DFT results

TASK run on CrAlSe3 (space group P21/m, #11) finished: electron effective mass = 1.02 m_e
r2SCAN+SOC run on ScIn2AlGaN5 (space group Cm, #8) finished: electron effective mass = 0.24 m_e
r2SCAN run on Cs2Rb2Na8AsP3 (space group Fmm2, #42) finished: electron effective mass = 0.15 m_e
r2SCAN+D3(BJ) run on InGa5Se5S (space group Cm), sheet, 2 layers finished: electron effective mass = 0.17 m_e
r2SCAN+D3(BJ) run on SrS2O6 (space group R3) (remark: doubtful: two programs disagree under rVV10) finished: electron effective mass = 0.92 m_e
sX-LDA run on AlGaTeSe4 (space group I-4) (remark: doubtful) finished: electron effective mass = 0.25 m_e
PBEsol run on CaBiS2Cl (space group C2/m, #12) finished: electron effective mass = 0.36 m_e
HSE06 run on SrAsH (space group P21/m, #11) finished: electron effective mass = 0.41 m_e
r2SCAN run on ordered SrSe0.75Te0.25 (space group Pmmm, #47) (remark: doubtful) finished: electron effective mass = 0.38 m_e
r2SCAN+rVV10 run on Cu3AgMo2Te8 (space group F222, #22) (remark: doubtful: the gap is so narrow that the bands may be inverted) finished: electron effective mass = 1.41 m_e
revTPSS run on MgPb4S4Se (space group Imm2, #44) finished: electron effective mass = 0.21 m_e
mBJ run on Ag2CdSnTeS2Se (space group Cm, #8) finished: electron effective mass = 0.18 m_e
PBEsol run on Zn3CdSi4As8 (space group C2) finished: electron effective mass = 0.08 m_e
r2SCAN run on In2ZrTiF10 (space group Cm) (remark: doubtful) finished: electron effective mass = 8.88 m_e
r2SCAN+rVV10 run on SnTe (space group Pnma) (remark: doubtful: the gap is so narrow that the bands may be inverted) finished: electron effective mass = 0.18 m_e
PBEsol run on Cs4LiAg3Ti2Te8 (space group C2, #5) finished: electron effective mass = 0.91 m_e
r2SCAN+D3(BJ)+SOC run on InSiTe3 (space group C2/m, #12) finished: electron effective mass = 0.58 m_e
SCAN+rVV10 run on Al2SiS (space group I-42d) finished: electron effective mass = 0.34 m_e
PBEsol run on MgZn3Hf4N8 (space group C2, #5) (remark: doubtful: it relaxed to a cell whose proportions differ from the given one's by over 8%) finished: electron effective mass = 0.63 m_e
mBEEF run on Sr4ZnCdO6 (space group C2/m, #12) finished: electron effective mass = 0.42 m_e
r2SCAN+rVV10 run on MgLu2TiO6 (space group P21/c, #14) finished: electron effective mass = 1.89 m_e
PBEsol+D3 run on RbSnCl3 (space group P21/m, #11) finished: electron effective mass = 2.78 m_e
r2SCAN+D3(BJ) run on Bi2Sb4S3Te6 (space group Cm, #8), two-dimensional structure, 1-layer finished: electron effective mass = 0.17 m_e
rev-vdW-DF2 run on WMoSe2Te2 (space group C2/m, #12) (remark: doubtful) finished: electron effective mass = 0.56 m_e